{"compound": "InTlSe2", "space_group": "I4/mcm", "system": "+1.5% biaxial strain in the (001) plane", "method": "LDA", "out-of-plane strain ε_⊥ for the (001) orientation [%]": -0.922}
{"compound": "tetragonal ordered KTa0.5Nb0.5O3", "space_group": "P4/mmm", "system": "+2% isotropic strain within the (001) plane", "method": "GGA-PBEsol", "out-of-plane strain ε_⊥ for the (001) orientation [%]": -0.662}
{"compound": "tetragonal AuHf2", "space_group": "I4/mmm", "system": "-0.75% isotropic strain within the (001) plane", "method": "GGA-PBEsol", "out-of-plane strain ε_⊥ for the (001) orientation [%]": 0.990}
{"compound": "tetragonal HfCo2Si2", "space_group": "I4/mmm", "system": "+2.4% isotropic strain within the (001) plane", "method": "GGA-PBEsol", "out-of-plane strain ε_⊥ for the (001) orientation [%]": -2.033}
{"compound": "HfZrO4", "space_group": "I41/a", "system": "+2% biaxial strain in the (001) plane", "method": "r²SCAN", "out-of-plane strain ε_⊥ for the (001) orientation [%]": -0.750}
{"compound": "tetragonal Al4Ni4CoMn", "space_group": "P4mm", "system": "+1% isotropic strain within the (001) plane", "method": "GGA-PBE", "out-of-plane strain ε_⊥ for the (001) orientation [%]": -1.206}
{"compound": "Sr2HfSnO6", "space_group": "P4/m", "system": "+2% biaxial strain in the (001) plane", "method": "GGA-PBEsol", "out-of-plane strain ε_⊥ for the (001) orientation [%]": -1.071}
{"compound": "tetragonal Cu2Sc", "space_group": "I4/mmm", "system": "-0.8% isotropic strain within the (001) plane", "method": "GGA-PBE", "out-of-plane strain ε_⊥ for the (001) orientation [%]": 0.776}